With PBEsol on r²SCAN+rVV10 geometries, we obtain for a free-standing (001) film of 2 cation layers cut from polar orthorhombic (Pca21) ZrO2 (polar axis c, with 2 × (O replaced by 2 F) on each face per 27 Å² cell, faces named by its polarization as cut) (remark: not checked against measurements; the film left that phase as it relaxed, and what it became depends on the search) an excess energy per surface area (mean of both faces, relative to the crystal and free HF and H2O at 0 K) of -1.336 J/m², an energy relative to the bulk monoclinic (P21/c) phase and free HF and H2O at 0 K of -1060.9 meV per cation and a vacuum level at the polarization's positive face minus that at its negative face of 0.00 eV.
With r²SCAN+rVV10, we obtain for a slab model of the orthorhombic Pca21 Hf$_{0.5}$Zr$_{0.5}$O$_2$ (101) surface (free-standing, 8 cation layers) (polar axis c, Hf and Zr in alternate planes, at -1.5% biaxial strain, bare, faces named by its polarization as cut) (remark: not checked against measurements; the film left that phase as it relaxed, and what it became depends on the search) an excess energy per surface area (mean of both faces, relative to the equally strained crystal) of 2.204 J/m², an energy relative to the bulk monoclinic (P21/c) phase without strain of 671.8 meV per cation and a vacuum level at the polarization's positive face minus that at its negative face of 0.19 eV.
Calculations on a freestanding HfO$_2$ membrane with (112) faces and 8 cation layers, derived from the tetragonal P42/nmc polymorph (indexed with a = 3.6 Å, b = 3.6 Å, c = 5.2 Å, coverage of 3 NH$_3$ per 36 Å² on each surface) with PBEsol on r²SCAN+rVV10 geometries (remark: not checked against measurements; the film left that phase as it relaxed, and what it became depends on the search) yield an excess energy per surface area (mean of both faces, relative to the crystal and free NH3 at 0 K) of -0.045 J/m², an energy relative to the bulk monoclinic (P21/c) phase and free NH3 at 0 K of 122.0 meV per cation and an energy change from the bare film (per NH3 taken up, negative if favorable) of -1.323 eV.